{"formula": "gas-phase reaction In(nPr)3 → In(nPr)2 + nPr", "xc": "a collision-limit estimate on ωB97M(2)//PBE0-D3(BJ)", "remark": "not checked against measurements", "log10 of an upper bound on the high-pressure rate constant in s⁻¹ (200 °C)": -7.2, "log10 of an upper bound on the high-pressure rate constant in s⁻¹ (300 °C)": -2.2, "log10 of an upper bound on the high-pressure rate constant in s⁻¹ (400 °C)": 1.3}
{"formula": "amorphous Al2O3 surface with an OH density of 7.2 nm⁻²", "case": "tricarbonyl(1,3-cyclohexadiene)ruthenium adsorbed, 1.11 nm² periodic slab model", "xc": "transition-state theory on rev-vdW-DF2//r²SCAN+rVV10", "remark": "not checked against measurements; one patch of a glass that a learned potential made; the slab has a lower form", "Arrhenius activation energy of molecular desorption (250 °C) [eV]": 0.68, "log10 of the rate constant of molecular desorption in s⁻¹ (150 °C)": 10.2, "log10 of the rate constant of molecular desorption in s⁻¹ (250 °C)": 11.8, "log10 of the rate constant of molecular desorption in s⁻¹ (350 °C)": 12.8}
{"formula": "addition WOCl4(g) + HCl(g) → W(OH)Cl5(g)", "xc": "ωB97X-D3(BJ)", "Hirshfeld charge on the W in the product [e]": 0.63}
{"formula": "amorphous oxide of In and Ga in the atomic ratio 2:1", "case": "O atom (bonded to 4 In; 2.66 Å from the defect) at interstitial H (charge -1; as a hydroxyl; nearest metals In at 2.4 Å, In at 2.6 Å, In at 2.7 Å, In at 2.8 Å and Ga at 3.1 Å)", "xc": "HSE06 on r²SCAN geometries", "remark": "such values missed their lab check; a learned potential made the glass; metals trap two of the electrons, and in HSE06 such forms are almost never as stable as charge +1; the sign means little, as η is near 1", "quadrupole coupling C_Q of ¹⁷O [MHz]": 2.74}
{"formula": "the reaction CH3CH2I* → CH3CHI* + H* on Cu(111)", "xc": "r²SCAN+rVV10//rev-vdW-DF2", "remark": "not checked against measurements", "reaction energy (each species adsorbed separately) [eV]": 0.49}
{"formula": "gas-phase reaction Te(nPr)2 → TeH(nPr) + propene", "xc": "ωB97M-V//PBE0-D3(BJ)", "remark": "not checked against measurements", "reaction enthalpy at 298 K [kJ/mol]": 86.3, "Gibbs energy of reaction at 298 K and 1 bar [kJ/mol]": 32, "Gibbs energy of reaction at 500 K and 1 bar [kJ/mol]": -6, "Gibbs energy of reaction at 700 K and 1 bar [kJ/mol]": -45}
{"formula": "alpha-quartz SiO2", "sg": "P3221", "case": "P on Si's site next to a vacancy of Si, charge -3, atom: Si with 5 O at 1.63 to 1.83 Å, 1.8 Å from the defect", "xc": "r²SCAN ΔSCF", "remark": "such values missed their lab check; the frozen core may make Si's shifts 10 to 20% too large", "final-state (screening) part of the Si 2p shift (relative to the perfect crystal) [eV]": -0.21}
{"formula": "hydroxylated (-111) face of monoclinic-phase HfO2 bearing 2.3 terminal and 2.3 bridging OH groups per square nanometer", "case": "C atom (bonded to 2 C and N) of intact adsorbed aniline, at a coverage of 0.76/nm²", "xc": "r²SCAN ΔSCF on r²SCAN+rVV10 geometries", "remark": "its lab check passed, but had no case like this", "core-level C 1s binding energy (from the vacuum level of the adsorbate-free surface, calibrated to one measured line) [eV]": 291.09}
{"formula": "amorphous In-Ga-Zn oxide (In:Ga:Zn = 1:4:1)", "case": "Ga atom (neighbours O at 1.85, 1.85 and 1.89 Å; nearest metal Ga at 2.96 Å; 1.71 Å from the defect) with the most spin in its sphere at an O vacancy (charge +1; the missing O was bonded to 1 In and 2 Ga; nearest metals Ga at 1.7 Å, Ga at 2.2 Å, In at 2.5 Å, Ga at 3.1 Å and Ga at 3.4 Å)", "xc": "HSE06 on r²SCAN geometries", "remark": "a learned potential made the glass; this form is never the stable one in HSE06", "net s spin on the atom (in its PAW sphere) [electrons]": 0.134, "net p spin on the atom (in its PAW sphere) [electrons]": 0.119, "net d spin on the atom (in its PAW sphere) [electrons]": 0.011}
{"formula": "β-phase Ga2O3 (C2/m) doped on O sites to H/(H + O) = 1.11 at.% (6.3×10²⁰ H atoms/cm³)", "case": "periodic array of neutral dopants, site beside 3 Ga (1 of them tetrahedral), at the undoped r2SCAN lattice, site symmetry m", "xc": "r2SCAN meta-GGA", "remark": "not checked against measurements; another form is close in energy, and other methods may prefer it", "lattice strain along a if the cell were freed [%]": 0.075, "lattice strain along b if the cell were freed [%]": 0.196, "lattice strain normal to a and b if the cell were freed [%]": 0.143, "linear lattice strain per dopant density [Å³]": 2.17, "calculated change in the band gap from the dopants' lattice strain alone [eV]": -0.032}
{"formula": "the reaction H2* → 2 H* on Ru(0001) precovered with 2.5 (Cp) per nm²", "case": "1.59 nm² cell", "xc": "rev-vdW-DF2", "remark": "not checked against measurements; an adsorbed state may be short-lived", "reaction energy (each species adsorbed separately) [eV]": -1.05}
{"formula": "zincblende Ge0.5Si0.5", "case": "erbium atom occupying a silicon lattice site (Er_{Si}), ordered model, q = +1, Er relaxed off-site, without phonon–carrier scattering, n_def = 1×10²⁰ cm⁻³, T = 300 K, BTE-RTA", "xc": "r²SCAN + T-matrix and Boltzmann transport", "remark": "this method missed its lab check on dopants that give free carriers; rough, as its electronic state depends on the k-points; the real, disordered material conducts heat much less well; sensitive to a small gap between the defect's levels", "phonon frequency (below which 50% of the heat is carried) [THz]": 1.9, "phonon mean free path (below which 50% of the heat is carried) [nm]": 73}
{"formula": "diamond (carbon)", "case": "interstitial carbon paired with hydrogen in an interstitial position (C_{i}–H_{i}), ground-state configuration in each charge state", "xc": "HSE06 hybrid DFT", "relaxation volume (charge -1, Fermi level at the valence band top) [Å³]": 12.8, "relaxation volume (charge -1, Fermi level at the conduction band bottom) [Å³]": 11.9, "slope of the formation energy with tensile biaxial strain in the (001) plane (charge -1, Fermi level at the valence band top, minimum over orientations) [meV/%]": -866, "slope of the formation energy with tensile biaxial strain in the (001) plane (charge -1, Fermi level at the valence band top, maximum over orientations) [meV/%]": -245, "slope of the formation energy with tensile strain under uniaxial stress along [110] (charge -1, Fermi level at the valence band top, minimum over orientations) [meV/%]": -451, "slope of the formation energy with tensile strain under uniaxial stress along [110] (charge -1, Fermi level at the valence band top, maximum over orientations) [meV/%]": -106}
{"formula": "4H-silicon carbide", "case": "boron atom occupying a silicon lattice site paired with a boron atom occupying a silicon lattice site (B_{Si}–B_{Si}), 4H polytype, charge -1, spin 1/2, on the hexagonal site of Si and the hexagonal site of Si, about C1 symmetry, nucleus: C with 1 B at 1.66 Å and 3 Si at 1.89 to 1.92 Å, 3.17 Å from the atom with the most spin", "xc": "HSE06 hybrid DFT", "principal ¹³C hyperfine value (smallest in size) [MHz]": 5.72, "principal ¹³C hyperfine value (middle in size) [MHz]": 6.32, "principal ¹³C hyperfine value (largest in size) [MHz]": 15.2, "core-polarization part of the isotropic ¹³C hyperfine coupling [MHz]": -2.88}
{"formula": "clean TiN(100) surface", "case": "ordered monolayer of the phosphonic acid C4H11O3P (R-PO(OH)2 → RPO3* + H2, R = butyl), surface density 3.74 molecules per nm², 1 in each cell", "xc": "rev-vdW-DF2", "remark": "not checked against measurements", "reaction energy per molecule (from the uncoated surface and the gas, negative if favourable) [eV]": -2.95, "reaction energy per area (from the uncoated surface and the gas, negative if favourable) [eV/nm²]": -11.0, "work function of the uncoated surface [eV]": 3.20}
{"formula": "diamond cubic Si", "sg": "Fd-3m", "case": "Bi on Si's site next to a vacancy of Si, net spin 1 μB at charge 0 and 2 μB at charge -1", "xc": "HISS", "remark": "the spin is unsure; may be a broken-symmetry spin state; from an extrapolated curve; such barriers missed their lab check, and real ones can be far lower", "classical capture barrier from the configuration-coordinate curves (hole capture at charge -1) [eV]": 2.10}